Task: estimate the PBEsol ΔSCF on r²SCAN+rVV10 geometries result for a surface O atom (bonded to Si, and to Hf of the adsorbate; 0.7 Å below the adsorbate-free surface's top heavy atom) beside reacted Hf(OiPr)4 (split into C9H21HfO3 (on O) and C3H7O (on Si)) on amorphous SiO2 with 4.1 OH per nm² (coverage 0.34 per nm²) (remark: its lab check passed, but had no case like this; one small patch, and a learned potential made the glass; the surface is metastable, as it has a lower form; other products may be lower).
Answer: O 1s BE (vs. E_vac of the adsorbate-free surface, one-point calibration to experiment) 536.15 eV and O 1s binding energy shift relative to the substrate peak -2.01 eV

Task: estimate the HSE06 ΔSCF on r²SCAN+rVV10 geometries result for a surface O atom (bonded to 3 Hf, and to Zr of the adsorbate; 2.6 Å below the adsorbate-free surface's top heavy atom) beside the adsorbed product of the step O-H* + Zr(NMe2)4 → O-Zr(NMe2)3* + HNMe2 on amorphous HfO2 with 6.7 OH per nm² (coverage 0.84 per nm²) (remark: its lab check passed, but had no case like this; one small patch, and a learned potential made the glass; the product may have lower forms).
Answer: O 1s BE (vs. E_vac of the adsorbate-free surface, one-point calibration to experiment) 534.86 eV and O 1s binding energy shift relative to the substrate peak 0.51 eV